Simulation summary

amorphous In-Ga-Zn-O (In:Ga:Zn = 1:4:1), O atom (bonded to 3 Ga; 2.71 Å from the defect) at interstitial H (charge -1; as H on metal; nearest metals Ga at 1.7 Å, Ga at 1.8 Å, Ga at 2.7 Å, Ga at 2.9 Å and Zn at 3.2 Å)
functional: HSE06 on r2SCAN geometries
remark: such values missed their lab check; a learned potential made the glass; usually not the lowest form at this charge
quadrupole coupling C_Q of ¹⁷O: 5.91 MHz

amorphous Ga-Zn oxide (Ga:Zn = 2:1), O atom (bonded to 3 Ga and 1 Zn; to 2 Ga and 1 Zn without the defect; 2.67 Å from the defect) at an O vacancy with one H 2.2 Å away (charge -1; as H on metal; the missing O was bonded to 2 Ga and 1 Zn; the metals nearest to the vacant site are Ga at 1.2 Å, Zn at 1.9 Å, Ga at 2.4 Å, Ga at 2.7 Å and Zn at 3.1 Å)
functional: LAK on r2SCAN geometries
remark: such values missed their lab check; a learned potential made the glass; metals trap two of the electrons
quadrupole coupling C_Q of ¹⁷O: 2.21 MHz

amorphous InGaO_x (In/Ga = 1/1), O atom (bonded to 2 In and 1 Ga at 1.87 to 2.19 Å), quenched, defect-free, sample ID 7
functional: HSE06 on r2SCAN geometries
remark: such values missed their lab check; a learned potential made the glass
quadrupole coupling C_Q of ¹⁷O: 5.02 MHz

amorphous In-Ga-Zn oxide (In:Ga:Zn = 3:2:1), O atom (bonded to 2 In, 1 Ga and 1 Zn; 3.56 Å from the defect) at interstitial H (charge +1; as a hydroxyl; nearest metals In at 2.5 Å, In at 2.5 Å, In at 2.6 Å, In at 3.1 Å and Ga at 3.3 Å)
functional: r2SCAN
remark: such values missed their lab check; a learned potential made the glass; the sign means little, as η is near 1
quadrupole coupling C_Q of ¹⁷O: -2.03 MHz
field-gradient asymmetry η: 0.96

amorphous InZnO_x (In/Zn = 2/1), O atom (bonded to 3 In; 2.91 Å from the defect) at an O vacancy holding one H (charge -1; as H on metal; the missing O was bonded to 3 In and 1 Zn; nearest metals In at 1.8 Å, In at 2.3 Å, Zn at 2.7 Å, In at 3.7 Å and In at 3.8 Å)
functional: LAK on r2SCAN geometries
remark: such values missed their lab check; a learned potential made the glass; it may ionize in a larger cell; metals trap two of the electrons, and in HSE06 such forms are almost never as stable as charge +1
quadrupole coupling C_Q of ¹⁷O: 3.94 MHz

amorphous In-Ga-Zn-O (In:Ga:Zn = 1:3:2), O atom (bonded to 2 In and 1 Zn at 2.00 to 2.04 Å), quenched, defect-free, sample ID 6
functional: HSE06 on r2SCAN geometries
remark: such values missed their lab check; a learned potential made the glass
quadrupole coupling C_Q of ¹⁷O: 6.00 MHz

amorphous InGaO_x (In/Ga = 1/5), O atom (bonded to 1 In and 2 Ga; 3.77 Å from the defect) at interstitial H (charge -1; as H on metal; nearest metals Ga at 1.5 Å, Ga at 3.0 Å, Ga at 3.0 Å, Ga at 3.2 Å and Ga at 3.3 Å)
functional: HSE06 on r2SCAN geometries
remark: such values missed their lab check; a learned potential made the glass; usually not the lowest form at this charge
quadrupole coupling C_Q of ¹⁷O: 5.35 MHz

amorphous In-Ga-Zn oxide (In:Ga:Zn = 2:1:1), O atom (bonded to 4 In; 3.45 Å from the defect) at an O vacancy (charge 0; the missing O was bonded to 1 In, 2 Ga and 1 Zn; nearest metals Ga at 1.6 Å, Ga at 1.6 Å, In at 2.2 Å, Zn at 2.4 Å and In at 3.7 Å)
functional: LAK on r2SCAN geometries
remark: such values missed their lab check; a learned potential made the glass; the sign means little, as η is near 1
quadrupole coupling C_Q of ¹⁷O: 2.80 MHz

amorphous In-Ga-Zn-O (In:Ga:Zn = 2:3:1), O atom (bonded to 1 In, 2 Ga and 1 Zn; to 1 In and 2 Ga without the defect; 3.55 Å from the defect) at an O vacancy holding one H (charge +1; as H on metal; the missing O was bonded to 2 Ga and 1 Zn; nearest metals Ga at 1.7 Å, Zn at 2.2 Å, Ga at 2.2 Å, Zn at 2.8 Å and Ga at 3.2 Å)
functional: r2SCAN
remark: such values missed their lab check; a learned potential made the glass; includes a lasting rearrangement of the glass
quadrupole coupling C_Q of ¹⁷O: 3.42 MHz
field-gradient asymmetry η: 0.70

amorphous GaZnO_x (Ga/Zn = 5/1), O atom (bonded to 3 Ga; 2.64 Å from the defect) at an O vacancy with one H 2.4 Å away (charge -1; as H on metal; the missing O was bonded to 2 Ga and 1 Zn; the metals nearest to the vacant site are Ga at 1.5 Å, Zn at 1.7 Å, Ga at 2.1 Å, Ga at 2.6 Å and Ga at 2.9 Å)
functional: HSE06 on r2SCAN geometries
remark: such values missed their lab check; a learned potential made the glass; metals trap two of the electrons
quadrupole coupling C_Q of ¹⁷O: 4.16 MHz

amorphous InGaO_x (In/Ga = 1/2), O atom (bonded to 2 In and 1 Ga at 1.91 to 2.15 Å) (the lower in coupling of 2 such), quenched, defect-free, sample ID 3
functional: r2SCAN
remark: such values missed their lab check; a learned potential made the glass
quadrupole coupling C_Q of ¹⁷O: -2.78 MHz
field-gradient asymmetry η: 0.73

amorphous GaZnO_x (Ga/Zn = 1/5), O atom (bonded to 1 Ga and 2 Zn; 2.95 Å from the defect) at an O vacancy (charge +2; the missing O was bonded to 4 Zn; nearest metals Zn at 2.1 Å, Zn at 2.4 Å, Zn at 2.5 Å, Zn at 2.5 Å and Zn at 3.0 Å)
functional: HSE06 on r2SCAN geometries
remark: such values missed their lab check; a learned potential made the glass
quadrupole coupling C_Q of ¹⁷O: 5.11 MHz

amorphous InGaO_x (In/Ga = 3/1), O atom (bonded to 4 In at 2.09 to 2.36 Å), quenched, defect-free, sample ID 8
functional: HSE06 on r2SCAN geometries
remark: such values missed their lab check; a learned potential made the glass
quadrupole coupling C_Q of ¹⁷O: -2.49 MHz

amorphous form of Ga2O3, O atom (bonded to 3 Ga; 2.63 Å from the defect) at interstitial H (charge -1; as H on metal; nearest metals Ga at 1.6 Å, Ga at 2.3 Å, Ga at 3.0 Å, Ga at 3.1 Å and Ga at 3.2 Å)
functional: LAK on r2SCAN geometries
remark: such values missed their lab check; a learned potential made the glass; usually not the lowest form at this charge
quadrupole coupling C_Q of ¹⁷O: -3.23 MHz

amorphous GaZnO_x (Ga/Zn = 1/1), O atom (bonded to 2 Ga and 1 Zn at 1.82 to 1.95 Å) (the lower in coupling of 2 such), quenched, defect-free, sample ID 6
functional: HSE06 on r2SCAN geometries
remark: such values missed their lab check; a learned potential made the glass
quadrupole coupling C_Q of ¹⁷O: 5.83 MHz

amorphous In-Ga-Zn-O (In:Ga:Zn = 1:2:1), O atom (bonded to 1 In and 2 Ga; 3.10 Å from the defect) at an O vacancy holding one H (charge -1; as H on metal; the missing O was bonded to 1 In, 1 Ga and 1 Zn; nearest metals In at 1.6 Å, Zn at 1.9 Å, Ga at 2.1 Å, Ga at 3.1 Å and Ga at 3.3 Å)
functional: r2SCAN
remark: such values missed their lab check; a learned potential made the glass; it may ionize in a larger cell; metals trap two of the electrons, and in HSE06 such forms are almost never as stable as charge +1; includes a lasting rearrangement of the glass
quadrupole coupling C_Q of ¹⁷O: 4.61 MHz
field-gradient asymmetry η: 0.80